Simulation summary

Ga2 In1 N5 Sc2(100) in C2/m, 10.4-Å-thick slab / LDA / conduction band minimum below the vacuum level 4.72 eV
Au5 Sc1 in P-62m / PET-OMAD-S (machine-learned potential) (remark: without LO-TO splitting) / top zone-centre optical mode 214 cm⁻¹
Ca1 La1 Ru2 Sn2 in P4mm / r2SCAN / lattice parameter a 4.594 Å / cell length c 6.979 Å
Rb2TeSe2 in Cmc21 / PBEsol / formation enthalpy -0.82 eV atom⁻¹